## clean Mo(110) surface, C atom (bonded to 2 H and 2 C; C-C 1.52 Å) of intact adsorbed BuNH2, coverage 0.89 per nm²
PBEsol ΔSCF on r2SCAN+rVV10 geometries results
remark: its lab check passed, but had no case like this; the hole is probably overscreened in this small cell
EB(C 1s) (EF = 0, calibrated to one experimental line): 285.11 eV

## (101)-oriented α-cristobalite SiO₂ with a single-silanol surface concentration of 4.9 × 10¹⁴ cm⁻², C atom (in C4H10Ga; bonded to 3 H and C; one of 2 alike) of the adsorbed product of the step O-H* + GaEt3 → O-GaEt2* + C2H6, coverage 0.61 per nm²
HSE06 ΔSCF on r2SCAN+rVV10 geometries results
remark: its lab check passed, but had no case like this; the product may have lower forms
C 1s XPS binding energy referred to the vacuum level of the surface before adsorption and calibrated to a single measured peak: 289.86 eV

## clean Ir(111) surface, C atom (in C4CrO4; bonded to O and Cr; one of 3 alike) of reacted Cr(CO)6 (split into C4CrO4 (on Ir) and 2 × CO (on Ir)), coverage 0.98 per nm²
r2SCAN ΔSCF on r2SCAN+rVV10 geometries results
remark: its lab check passed, but had no case like this; other products may be lower
EB(C 1s) (EF = 0, calibrated to one experimental line): 285.31 eV

## bare (0001) surface of α-Al₂O₃, C atom (in C3H9OSi; bonded to 3 H and Si; one of 2 alike) of reacted SiMe3(OMe) (split into C3H9OSi (on Al and O) and CH3 (on Al)), coverage 0.73 per nm²
PBEsol ΔSCF on r2SCAN+rVV10 geometries results
remark: its lab check passed, but had no case like this; other products may be lower
C 1s XPS binding energy referred to the vacuum level of the surface before adsorption and calibrated to a single measured peak: 289.45 eV

## pristine TiN(100), C atom (bonded to H, C and N; 4.3 Å above the adsorbate-free surface's top heavy atom) of intact adsorbed imidazole, coverage 0.86 per nm²
PBEsol ΔSCF on r2SCAN+rVV10 geometries results
remark: its lab check passed, but had no case like this; the hole is probably overscreened in this small cell; a charge-transfer final state, so the main line may lie higher
EB(C 1s) (EF = 0, calibrated to one experimental line): 286.51 eV

## amorphous HfO2 with 6.7 OH per nm², C atom (bonded to H, N and C; one of 2 alike) of intact adsorbed pyridine, coverage 0.84 per nm²
HSE06 ΔSCF on r2SCAN+rVV10 geometries results
remark: its lab check passed, but had no case like this; one small patch, and a learned potential made the glass
C 1s XPS binding energy referred to the vacuum level of the surface before adsorption and calibrated to a single measured peak: 290.61 eV

## bare Si(100), with buckled dimers (p(2×2)), C atom (bonded to 3 H and N; one of 2 alike) of intact adsorbed SiH3(NMe2), coverage 0.85 per nm²
r2SCAN ΔSCF on r2SCAN+rVV10 geometries results
remark: its lab check passed, but had no case like this; at best metastable, as a reacted form is lower
C 1s XPS binding energy referred to the vacuum level of the surface before adsorption and calibrated to a single measured peak: 290.99 eV

## bare RuAl(110), C atom (in C8H12Pt; bonded to 3 C) of reacted Pt(MeCp)Me3 (split into C8H12Pt (on Al and Ru), CH3 (on Al and Ru) and H (on Ru)), coverage 1.00 per nm²
RPBE ΔSCF on r2SCAN+rVV10 geometries results
remark: its lab check passed, but had no case like this; other products may be lower
EB(C 1s) (EF = 0, calibrated to one experimental line): 283.89 eV

## clean CoSi₂(111) surface with Si–Co–Si trilayer termination, C atom (bonded to 3 H and Pt; 6.3 Å above the adsorbate-free surface's top heavy atom) of intact adsorbed Pt(MeCp)Me3, coverage 0.91 per nm²
PBEsol ΔSCF on r2SCAN+rVV10 geometries results
remark: its lab check passed, but had no case like this; a charge-transfer final state, so the main line may lie higher
EB(C 1s) (EF = 0, calibrated to one experimental line): 284.25 eV

## amorphous InGaZnO4 with 6.9 OH per nm², C atom (bonded to O and 2 C) of intact adsorbed hexafluoroacetylacetone (enol), coverage 0.86 per nm²
PBEsol ΔSCF on r2SCAN+rVV10 geometries results
remark: its lab check passed, but had no case like this; one small patch, and a learned potential made the glass; the surface is metastable, as it has a lower form; at best metastable, as a reacted form is lower; a bond of the surface opens
C 1s XPS binding energy referred to the vacuum level of the surface before adsorption and calibrated to a single measured peak: 291.50 eV

## NH₂- and NH-covered beta-phase Si₃N₄(0001) (6.0 and 6.0 per nm², respectively), C atom (in C2H7AlN; bonded to 2 H, C and Al) of the adsorbed product of the step N-AlEt2* + NH3 → N-AlEt(NH2)* + C2H6 (earlier: AlEt3 monomer binds at N-H and loses Et as C2H6), coverage 0.67 per nm²
PBEsol ΔSCF on r2SCAN+rVV10 geometries results
remark: its lab check passed, but had no case like this; the product may have lower forms
C 1s XPS binding energy referred to the vacuum level of the surface before adsorption and calibrated to a single measured peak: 287.55 eV

## hydroxylated wurtzite ZnO(0001), with 5.6 bridging OH per nm², C atom (in CH3O3S; bonded to 3 H and S) of the adsorbed product of the step OH* + MeSO3H → O3SMe* + H2O, coverage 0.92 per nm²
PBEsol ΔSCF on r2SCAN+rVV10 geometries results
remark: its lab check passed, but had no case like this; the slab has an unscreened polarization field; the slab's own field lowers the top's lines by roughly 0.2 eV against the substrate's; the product may have lower forms
C 1s XPS binding energy referred to the vacuum level of the surface before adsorption and calibrated to a single measured peak: 289.97 eV

## AlN(10-10), with one NH2 on each top Al and one H on each top N, C atom (in C2H6Al; bonded to 3 H and Al; one of 2 alike) of the adsorbed product of the step N-H* + AlMe3 → N-AlMe2* + CH4, coverage 1.08 per nm²
PBEsol ΔSCF on r2SCAN+rVV10 geometries results
remark: its lab check passed, but had no case like this; the product may have lower forms
C 1s XPS binding energy referred to the vacuum level of the surface before adsorption and calibrated to a single measured peak: 287.78 eV

## clean Ru(0001) surface, C atom (in C2H6N; bonded to 3 H and N; C-N 1.44 Å) of the adsorbed product of the step Ta(NMe2)5 → Ta(NMe2)4* + NMe2*, coverage 0.99 per nm²
r2SCAN ΔSCF on r2SCAN+rVV10 geometries results
remark: its lab check passed, but had no case like this; the product may have lower forms
EB(C 1s) (EF = 0, calibrated to one experimental line): 285.52 eV

## gaseous ethyldimethylamine (NEtMe2), C atom (bonded to 3 H and C), isolated molecule
r2SCAN ΔSCF on r2SCAN+rVV10 geometries results
C 1s binding energy (referenced to the vacuum level, calibrated to one measured line): 290.50 eV
ΔEB(C 1s) relative to C bound to 4 H in CH₄(g): -0.34 eV
initial-state term of ΔEB(C 1s) relative to C attached to 4 H in CH₄ gas: 0.22 eV
electronic relaxation part of the carbon 1s XPS shift, referenced to C attached to 4 H in CH₄ vapour: -0.56 eV

## bare cubic TaN(100), distorted, C atom (in C3H9Si; bonded to 3 H and Si; C-Si 1.92 Å) of reacted SiMe3Cl (split into C3H9Si (on Ta) and Cl (on Ta)), coverage 0.65 per nm²
r2SCAN ΔSCF on r2SCAN+rVV10 geometries results
remark: its lab check passed, but had no case like this; the thin slab distorts; the surface is metastable, as it has a lower form; the slab is probably too thin, so it may be 0.4 eV off; other products may be lower
EB(C 1s) (EF = 0, calibrated to one experimental line): 284.39 eV